Computed values

We ran PW91 on CoNiB2 (1 0 0) [C2/m] (10.8 Å thick film) (remark: doubtful: it includes the strain energy of another functional's geometry) and found that its γ_surf is 2.31 J/m^2.
When the (010) surface of NiAgCu2 [P21/m] (4.0 Å film) is calculated with PBE (remark: doubtful: it includes the strain energy of another functional's geometry), the γ_surf is 1.68 J/m^2.
When the (110) surface of Mn2GaAl [Pmmm] (13.0 Å film) is calculated with r2SCAN (remark: doubtful: it includes the strain energy of another functional's geometry), the γ_surf is 1.37 J/m^2.
In the lab, SiC (phase not stated) shows a mean surface energy of 2.8 J/m² (ceramic). We ran PBE on silicon carbide (11-20) [P3m1] (4.6 Å thick film) and found that its γ_surf is 2.47 J/m^2.
When the (100) surface of K2PtH4 [I4/mmm] (8.5 Å film) is calculated with PET-OMat-S (machine-learned potential), the γ_surf is 0.22 J/m^2.
We ran r2SCAN on the (010) surface of CuInSeS [Cc] (8.0 Å film) and found that its γ_surf is 0.45 J/m^2.
We ran revTPSS on In4GaPAs4 (1 0 0) [I-4m2] (8.4 Å thick film) (remark: doubtful: it includes the strain energy of another functional's geometry) and found that its γ_surf is 0.49 J/m^2.
When the (100) surface of Zr2Co2In [P4/mbm] (3.5 Å film) is calculated with PBEsol, the γ_surf is 1.89 J/m^2.
When CdZnSSe (11-20) [R3m] (8.1 Å thick film) is calculated with PBEsol, the γ_surf is 0.40 J/m^2.
When the (010) surface of HfZrTiN3 [Imm2] (6.7 Å film) is calculated with PET-OMAD-S (machine-learned potential), the γ_surf is 1.37 J/m^2.
When TiAl4 (11-20) [R-3m] (4.4 Å thick film) is calculated with PBEsol (remark: doubtful: it includes the strain energy of another functional's geometry), the γ_surf is 1.34 J/m^2.
When RuFe2Ni (1 1 0) [P4/mmm] (6.3 Å thick film) is calculated with PBEsol, the γ_surf is 2.49 J/m^2.
We ran PBE on oP10-iron tetraboride (0 1 0) (7.9 Å thick film) (remark: doubtful: it includes the strain energy of another functional's geometry) and found that its γ_surf is 3.53 J/m^2.
Experiment gives In (I4/mmm) a mean surface energy of 0.674 J/m² (high temperature, near melting point). When the (001) surface of In [Im-3m] (7.6 Å film) is calculated with PET-MAD-S 1.6 (machine-learned potential), the γ_surf is 0.43 J/m^2.
When the (101) surface of Ta2Si [I4/mcm] (7.9 Å film) is calculated with PBE, the γ_surf is 2.56 J/m^2.
We ran PET-OMAD-S (machine-learned potential) on the (110) surface of Ti2ZnSn [Pmmm] (11.8 Å film) and found that its γ_surf is 1.33 J/m^2.
When Ga2NAs (11-20) [R3m] (3.6 Å thick film) is calculated with PBE+D3(BJ) (remark: doubtful: it includes the strain energy of another functional's geometry), the γ_surf is 0.51 J/m^2.
When RhNiAs (1 0 0) [P4/nmm] (8.9 Å thick film) is calculated with PBE (remark: doubtful: it includes the strain energy of another functional's geometry), the γ_surf is 1.42 J/m^2.
When the (100) surface of W2MoSi6 [C2/m] (11.8 Å film) is calculated with PBE, the γ_surf is 2.41 J/m^2.
We ran PET-OMat-S+D3(BJ) (machine-learned potential) on RbNaHI (1 1 0) [P4mm] (9.2 Å thick film) and found that its γ_surf is 0.16 J/m^2.
We ran PBEsol on MgCdZn2O4 (0 1 0) [Amm2] (3.9 Å thick film) and found that its γ_surf is 2.65 J/m^2.
We ran MACE-MPA-0 (machine-learned potential) on WC-type niobium nitride (11-20) [P-6m2] (5.8 Å thick film) and found that its γ_surf is 2.38 J/m^2.
When HfSnS4 (1 1 0) [Imma] (10.3 Å thick film) is calculated with optB88-vdW (remark: doubtful: it includes the strain energy of another functional's geometry), the γ_surf is 0.51 J/m^2.
We ran LDA on PdNi4 (1 0 0) [C2/m] (10.8 Å thick film) (remark: doubtful: it includes the strain energy of another functional's geometry) and found that its γ_surf is 2.82 J/m^2.
When Zr6CN5 (0 1 0) [Cmmm] (6.9 Å thick film) is calculated with PBEsol, the γ_surf is 1.49 J/m^2.
When MgZnO2 (11-20) [R-3m] (9.0 Å thick film) is calculated with MACE-MPA-0 (machine-learned potential), the γ_surf is 1.67 J/m^2.
We ran rSCAN on AgIn (11-20) [P3m1] (6.2 Å thick film) (remark: doubtful: it includes the strain energy of another functional's geometry) and found that its γ_surf is 0.46 J/m^2.
We ran PET-OMat-S (machine-learned potential) on B2NP (11-20) [R3m] (7.2 Å thick film) and found that its γ_surf is 0.49 J/m^2.
When potassium bismuth sulfide (11-20) [R-3m] (8.2 Å thick film) is calculated with r2SCAN+rVV10 (remark: doubtful: it includes the strain energy of another functional's geometry), the γ_surf is 0.46 J/m^2.
When iron monoaluminide (1 1 0) [Pm-3m] (10.3 Å thick film) is calculated with PBEsol, the γ_surf is 2.26 J/m^2.
We ran PBE on TiPtSi (0 0 1) [Pnma] (7.4 Å thick film) and found that its γ_surf is 2.20 J/m^2.
When RhCo (11-20) [P-6m2] (5.3 Å thick film) is calculated with RPBE (remark: doubtful: it includes the strain energy of another functional's geometry), the γ_surf is 2.30 J/m^2.